Calculated properties

Task: estimate the r²SCAN result for Hf3GeO8 in I-42m.
Answer: E_f -3.30 eV atom⁻¹

Task: estimate the r2SCAN+rVV10 result for super-Cmcm indium(III) antimonide.
Answer: E_f -0.07 eV atom⁻¹
As measured, InSb (F-43m) has a formation enthalpy of -30.5 kJ/mol (298.15 K).